Ni13Ga3Ge6 (P3121): calculated and measured properties

Density
- calculated, DFT (r2SCAN): 8.87 g/cm³
- lab: 8.74 g/cm³ (X-ray density, X-ray diffraction)